Simulation summary

1. AuNiS2 (P2/c): optPBE-vdW calculated energy gap 0.00 eV
2. cubic Ga4SbBi3 (P-43m, No. 215): DFT (PBEsol) E_form 0.01 eV per atom
3. rhombohedral Ni3Cu2Co2 (R3m, No. 160): PBEsol+DMFT calculated energy gap 0.00 eV
4. rhombohedral Al3Se2 (R-3m, No. 166): RPA@r2SCAN E_form -0.38 eV per atom
5. V3Ge (Pm-3n), on the lattice of V3Sn: TM mean density of states in a window of roughly ±0.2 eV centred on EF 1.568 states/eV per atom
6. cubic CoNi4Sc (F-43m, No. 216): DFT (LDA) mean density of states in a window of roughly ±0.2 eV centred on EF 1.738 states/eV per atom, spin polarisation in the vicinity of the Fermi level -57.31 %, maximum local spin moment 1.673 Bohr magnetons
7. SrEuAg4Sn4 (P4mm): DFT (r2SCAN) total magnetic moment per atom 0.70 Bohr magnetons per atom
8. orthorhombic WScO4 (Cmmm, No. 65): PET-OMAD-S (machine-learned potential) Voigt–Reuss–Hill shear modulus 94.77 GPa, Hill-averaged Young's modulus 246.9 GPa, polycrystalline Poisson's ratio ν (Hill average) 0.302, longitudinal acoustic velocity (polycrystalline average) 6.890 km s⁻¹, aggregate shear-wave velocity VS 3.667 km s⁻¹, Debye temperature ΘD from the average sound velocity 540.5 K
9. triclinic C14N2H6SeS (P1, No. 1), at 6 GPa: r2SCAN+D3(BJ) (remark: without LO-TO splitting) highest phonon wavenumber at q = 0 (without LO–TO splitting) 3298 1/cm
10. rhombohedral RbDySe2 (R-3m, No. 166): HISS (remark: doubtful: the run may have ended in a false, metastable or unconverged electronic or spin state) calculated energy gap 0.00 eV
11. cubic TiScCaBaO6 (F-43m, No. 216): DFT (r2SCAN) V/N 13.0 Å^3/atom
12. rock-salt HgS (Fm-3m): DFT (PBEsol) (remark: doubtful) E_form -0.08 eV per atom; vs experiment: HgS (cinnabar, P3121): formation enthalpy = -58.155 kJ/mol (298.15 K)
13. triclinic WSeBr2I2 (P1, No. 1): r2SCAN+rVV10 (remark: doubtful) harmonic mean of the directional hole effective masses 1.467 m₀
14. monoclinic PtIr3Ba2 (C2/m, No. 12): DFT (PBEsol) mean density of states in a window of roughly ±0.4 eV centred on EF 0.927 states/eV per atom
15. orthorhombic NaBCl4 (Cmcm, No. 63): DFT (LDA) harmonic mean of the directional hole effective masses 2.482 m₀
16. tetragonal InSc5N6 (P4/mmm, No. 123): PET-MAD-S 1.6 (machine-learned potential) (remark: without LO-TO splitting) highest phonon wavenumber at q = 0 (without LO–TO splitting) 630 1/cm
17. tetragonal SnZrSr2O6 (P4/mmm, No. 123): DFT (r2SCAN) V/N 13.9 Å^3/atom
18. monoclinic GaCdAgTe2Se (Cc, No. 9), -1.5% (100) biaxial strain: DFT (r2SCAN) V/N 29.6 Å^3/atom
19. tetragonal SnGa2Mn5 (I-4m2, No. 119): PET-OMat-S (machine-learned potential) (remark: not the ground state) V/N 13.8 Å^3/atom
20. triclinic C8H10INO (P-1, No. 2): HSE06+D3 calculated direct band gap 3.203 eV
21. U2BiN2 (I4/mmm), +2.4% biaxial strain in the (001) plane: DFT (PBEsol) calculated energy gap 0.00 eV
22. monoclinic Sn2SiGe2 (Cm, No. 8): PET-OMAD-S (machine-learned potential) (remark: without LO-TO splitting) highest phonon wavenumber at q = 0 (without LO–TO splitting) 357 1/cm
23. monoclinic C10H4Cl4N2O2 (C2/c, No. 15), at 4.5 GPa: HSE06+D3(BJ) calculated direct band gap 3.483 eV
24. cubic Co2TiZr (Fm-3m, No. 225): DFT (r2SCAN) E_form -0.35 eV per atom